- Sr8RuIr3 [Pm-3m], +2% uniaxial strain along [111]: DFT (LDA) N(E) within ~0.4 eV of E_F 0.675 states/eV per atom, E(ε) − E(0) 0.465 meV atom⁻¹, stress along the uniaxial loading direction (positive for tension) 0.291 GPa
- Ta3NbV4Al4 [Pmm2, #25]: DFT-r2SCAN N(E) within ~0.4 eV of E_F 0.776 states/eV per atom, highest Γ-point phonon frequency of the simulation cell 530.3 1/cm, alloy formation enthalpy from the Imma parent compounds TaVAl and NbVAl 0.901 meV atom⁻¹
- L12 Co3Al: OFR2 N(E) within ~0.4 eV of E_F 1.095 states/eV per atom, spin polarization near the Fermi level -74.54 %, largest atomic spin magnetic moment 1.375 μB
- Cd3Nd [Fm-3m, #225]: PBEsol+U (remark: not the ground state; doubtful: the run may have ended in a false, metastable or unconverged electronic or spin state) N(E) within ~0.4 eV of E_F 1.234 states/eV per atom, spin polarization near the Fermi level 59.40 %, largest atomic spin magnetic moment 3.611 μB
- Fe4Pd6ZnAg [I4/mmm]: HSEsol N(E) within ~0.4 eV of E_F 0.309 states/eV per atom, spin polarization near the Fermi level -42.56 %, largest atomic spin magnetic moment 3.649 μB, alloy formation enthalpy from the P4/mmm parent compounds Fe2Pd3Zn and Fe2Pd3Ag -9.193 meV atom⁻¹
- Ti6Nb2CN [Fm-3m, #225]: AM05 N(E) within ~0.4 eV of E_F 0.821 states/eV per atom
- MnReRh4Al6 [I4/mmm, #139]: revTPSS N(E) within ~0.4 eV of E_F 0.362 states/eV per atom, spin polarization near the Fermi level -27.01 %, largest atomic spin magnetic moment 2.861 μB
- Fe3GaSb2 [P6/mmm, #191]: DFT-PBEsol N(E) within ~0.4 eV of E_F 0.950 states/eV per atom, VRH shear modulus G 53.69 GPa, polycrystalline Young's modulus (Hill) 141.6 GPa, elastic modulus C11 202.3 GPa, elastic modulus C12 127.1 GPa, elastic modulus C13 69.89 GPa
- Y2Ag2Sn [P2/m, #10]: DFT-PBEsol N(E) within ~0.4 eV of E_F 0.690 states/eV per atom, highest Γ-point phonon frequency of the simulation cell 186.8 1/cm
- HfTaGe [I4/mmm, #139]: rev-vdW-DF2 N(E) within ~0.4 eV of E_F 0.479 states/eV per atom
- V3Ag2 [Fmmm, #69]: r2SCAN+SOC N(E) within ~0.4 eV of E_F 0.774 states/eV per atom
- CuAgIn4Sn4 [Amm2]: HISS N(E) within ~0.4 eV of E_F 0.385 states/eV per atom